Computed values

We ran r2SCAN on Mg2Cd6TeSSe6 [P1] and found that its electron band mass is 0.14 mₑ.
We ran r2SCAN on Ag2AsInSe4 [#39] and found that its electron band mass is 0.54 mₑ.
We ran PBEsol on Sc2Ge2O7 [P21/c] and found that its electron band mass is 0.59 mₑ.
We ran PBEsol on GaNbO6Sr2 [#87] (remark: doubtful) and found that its electron band mass is 1.44 mₑ.
We ran r2SCAN on ordered Si0.5Ge0.5O2 [#20] and found that its electron band mass is 0.51 mₑ.
We ran r2SCAN on AsBa2Na3Sb2Sr [#38] and found that its electron band mass is 0.29 mₑ.
When Zn2MgCdS3Se [Pm] is calculated with TASK, the electron band mass is 0.25 mₑ.
When C2F6MgO6S2 [#148] is calculated with r²SCAN+D3(BJ), the electron band mass is 0.99 mₑ.
We ran PBEsol on KHBr2 [I4/mcm] and found that its electron band mass is 0.34 mₑ.
When S6SeTeW4 [#6] is calculated with r²SCAN+rVV10, the electron band mass is 0.41 mₑ.
We ran r2SCAN on a sheet of Mo2S2SeTe [Pm] (3 layers) (remark: doubtful: the gap is so narrow that the bands may be inverted) and found that its electron band mass is 0.57 mₑ.
We ran r2SCAN on Pb4Se2SnTe3 [#44] and found that its electron band mass is 0.15 mₑ.
We ran r²SCAN+rVV10 on BaZrO3 [R-3] and found that its electron band mass is 0.54 mₑ.
We ran LDA on Br6SnZr [#148] and found that its electron band mass is 0.52 mₑ.
When BiSiTe3 [#148] is calculated with r²SCAN+D3(BJ), the electron band mass is 0.15 mₑ.
We ran r2SCAN on Li3PS3O [Cm] and found that its electron band mass is 0.77 mₑ.